First-principles data

crystal  symmetry  method  colour CIELAB (L*)  colour CIELAB (a*)  colour CIELAB (b*)  colour CIELAB (C*)
orthorhombic PdSn₆Sr  Amm2, #38  r2SCAN  87  0.00  2  2
tetragonal AuHfInMg  P4mm, #99  r2SCAN  79  0.00  -1  1
trigonal CoIr₂  P3̄m1, #164  r2SCAN  88  3  3  4
cubic Ga₂Mg₆N  Fm3̄m, #225  r2SCAN  78  -3  -5  6
hexagonal CaNi₄Sn₂Y  P6̄m2, #187  r2SCAN  74  2  2  3
1T-hafnium ditelluride  P3̄m1, #164  r2SCAN+rVV10  73  0.00  27  27
tetragonal CaIr₂P  I4₁/amd, #141  r2SCAN  78  -1  3  3
monoclinic AsSc₆Se₅  C2/m, #12  r2SCAN  50  33  7  34
monoclinic As₂P₃SSc₆  C2/m, #12  r2SCAN  69  -1  1  2
C14 Mg₂Tb  -  r2SCAN  75  5  -5  7
tetragonal zirconium silicon selenide  P4/nmm, #129  r2SCAN  71  -3  1  3
hexagonal CaSn₆Ta₆  P6/mmm, #191  r2SCAN  75  2  3  3
Ti4CuZn3  P4/mmm  r2SCAN  76  2  -3  3
tetragonal Ga₄Ir₂Rh  I4/mmm, #139  r2SCAN  78  -3  -2  3
orthorhombic Mn₅P₂Si  Immm, #71  r2SCAN  76  2  3  4
Y2RuAuC  P4/mmm  r2SCAN  73  5  -4  6